Compound  Space group  Theory  Remark  Formation energy from the elements [eV per atom]
HfCu2In  Fm-3m  DFT-HSE06  doubtful: it includes the strain energy of another functional's geometry  -0.21
FeRuCo4Ga8  P4/mmm  DFT-PBEsol  -  -0.28
magnesium mercury telluride (MgHgTe2)  I-42d  DFT-r2SCAN  -  -0.62
magnesium cadmium germanide (Mg3CdGe2)  Pn-3m  DFT-PBEsol  -  -0.19
tantalum tungsten molybdenum oxide (Ta2WMoO11)  R3m  DFT (LDA)  doubtful: it includes the strain energy of another functional's geometry  -2.70
TlIn3Ga4C6  Pm  DFT-PBEsol  -  0.90
Ti4Pd4Au3  I4/mmm  DFT (LDA)  doubtful: it includes the strain energy of another functional's geometry  -0.61
Al5As3Se3  Pmm2  rMS-RPBEl  -  -0.66
Zn3CuSn3SiP8  C2  PET-MAD-S 1.6 (machine-learned potential)  -  -0.24
zirconium titanium nickel silicide (ZrTi2NiSi4)  Pm  DFT-r2SCAN  -  -0.59
RbNbAsO5Cl  P4/nmm  MS0  doubtful: it includes the strain energy of another functional's geometry  -2.09
PdAu2  R-3m  PET-OMAD-S (machine-learned potential)  -  -0.05
intermetallic YNi2Zn4  I4/mmm  r2SCAN+rVV10  -  -0.30
strontium lanthanum copper sulfide (SrLaCuS3)  Cmcm  DFT-PBEsol  -  -1.74
molybdenum aluminum nitride (MoAlN2)  P3m1  r2SCAN+SOC  doubtful: it includes the strain energy of another functional's geometry  -0.74
tungsten rhenium selenide (WReSe4)  Pmmn  r2SCAN+D3(BJ)  -  -0.39
Sr2Cu3S5  Immm  DFT-PBEsol  -  -0.92
Mg2Cd5S5Se2  Cm  SCAN+rVV10  doubtful: it includes the strain energy of another functional's geometry  -1.00
titanium telluride (Ti2Te3)  C2/m  DFT-HSE06  doubtful: it includes the strain energy of another functional's geometry  -0.79
intermetallic ZrIrPtZn  I-4m2  BLYP  doubtful: it includes the strain energy of another functional's geometry  -0.84
barium gold gallium silicide (BaAu2GaSi)  P4/nmm  DFT-HSE06  doubtful: it includes the strain energy of another functional's geometry  -0.51
Sn2Ge6Se3STe4  Pm  DFT-PBEsol  -  -0.20
iron silicide (Fe5Si)  Cmmm  DFT-r2SCAN  doubtful: it relaxed to a cell whose proportions differ from the given one's by over 8%  -0.12
CuGa3P2Se2  P-4m2  DFT-PBEsol  -  -0.43
magnesium beryllium selenide (MgBe2Se3)  Cc  DFT-HSE06  -  -1.05
intermetallic YNiCuZn  R3m  DFT-HSE06  doubtful: it includes the strain energy of another functional's geometry  -0.31
BaSbAs  P21/m  DFT-r2SCAN  -  -0.95
intermetallic W4RuIr3  Fmm2  PET-OMAD-S (machine-learned potential)  -  -0.23
RuOsPO5  C2/c  DFT-r2SCAN  -  -1.27
intermetallic WMoCr  P4/nmm  DFT-HSE06  doubtful: it includes the strain energy of another functional's geometry  0.41
cesium potassium indium bromide (Cs2KInBr4)  I4/mmm  r2SCAN-L  -  -1.69
intermetallic Ag13In2  P-1  DFT-r2SCAN  -  -0.02